## hafnium oxide (Pca2<sub>1</sub>, no. 29), zirconium substituting for hafnium (Zr<sub>Hf</sub>), charge -1, spin 1/2, about C1 symmetry, nucleus: O with 3 Hf at 2.12 to 2.24 Å and 1 Zr at 2.22 Å, 2.22 Å from the atom with the most spin
r2SCAN on HSE06 geometries results
remark: the electron may be partly the host's own; in a test radical the isotropic part was over 25% off the all-electron value
isotropic hyperfine interaction with the oxygen-17 nucleus: -9.96 MHz
anisotropic ¹⁷O hyperfine coupling constant b (A∥ = a + 2b): -5.44 MHz

## theta-alumina (C2/m, no. 12), magnesium substituting for aluminum neighboring hydrogen at an interstitial site (Mg<sub>Al</sub>–H<sub>i</sub>), charge +1, spin 1/2, on the Al site with 6 O at a mean 1.93 Å, about C1 symmetry, nucleus: O with 3 Al at 1.76 to 1.90 Å, 2.94 Å from the atom with the most spin
DD-PBE0 on HSE06 geometries results
remark: HSE06, which gave the structure, may spread the hole too far
isotropic hyperfine interaction with the oxygen-17 nucleus: -6.18 MHz
anisotropic ¹⁷O hyperfine coupling constant b (A∥ = a + 2b): -5.26 MHz
¹⁷O quadrupolar coupling constant C<sub>Q</sub>: 2.60 MHz
Voronoi atomic spin population ρ: 0.027 electrons

## monoclinic ZrO2 (P21/c), Co on Zr's site, charge 0, spin 5/2, about C1 symmetry, nucleus: O with 3 Zr at 2.13 to 2.30 Å and 1 Co at 2.15 Å, 2.15 Å from the atom with the most spin
DFT-HSE06 results
isotropic hyperfine interaction with the oxygen-17 nucleus: -8.41 MHz
anisotropic ¹⁷O hyperfine coupling constant b (A∥ = a + 2b): -2.46 MHz
¹⁷O quadrupolar coupling constant C<sub>Q</sub>: -1.51 MHz
nuclear quadrupole coupling asymmetry η: 0.79
Voronoi atomic spin population ρ: 0.075 electrons
N<sub>s</sub>↑ − N<sub>s</sub>↓ in the atom's PAW sphere: 0.005 electrons